Computed values

Formula & Symmetry & System & Theory & Remark & Result \\
\hline
Bi$_{2}$OS$_{2}$ & - & Sn substituting for Bi (4-fold site) in a sheet, 1-in-8 replacement & HSE03 & - & calculated gap between filled and empty levels 0.000 eV \\
rhombohedral MoSeTe & R3m & freestanding sheet, 4 ML & PBE+D3(BJ) & doubtful: the k-points may have missed a band edge, or a crossing of bands & electron affinity 3.40 eV \\
trigonal GeBi$_{2}$Sb$_{2}$Te$_{7}$ & P3m1 & Sn substituting for Sb (site 2 of 2), 1-in-6 replacement & vdW-DF2 & doubtful: it includes the strain energy of another functional's geometry & substitution energy -0.09 eV \\
hexagonal NbSeTe & P$\bar{6}$m2 & As substituting for Se (site 1 of 2), 1-in-12 replacement & DFT-PBE & doubtful & density of states within about 0.4 eV of the Fermi level 0.814 states/eV per atom \\